Compound	Case	Method	Remark	Bader charge of F (ground state) [e]	Bader charge of F (with the core hole, counting its charge) [e]	Adsorbate's gain of Bader electrons with the core hole (which overstates the charge transfer)
AlN(101̄0) (clean surface)	F atom (bonded to C, and to Al of the surface) of intact adsorbed hexafluorobutadiene, areal coverage of 1.08 per square nanometer	r2SCAN on r2SCAN+rVV10 geometries	at best metastable, as a reacted form is lower	-0.72	-0.03	0.19
(001) facet of monoclinic-phase HfO₂, fluorinated to 7.6 bridging F per nm²	F atom (bonded to Hf of the surface; F-surface Hf 1.90 Å) of reacted NF3 (split into NO (with O from the slab, with no bond to the surface) and 3 × F (on Hf)), areal coverage of 0.95 per square nanometer	r2SCAN on r2SCAN+rVV10 geometries	one of several forms of this termination; the surface is metastable, as it has a lower form; other products may be lower	-0.68	0.05	0.29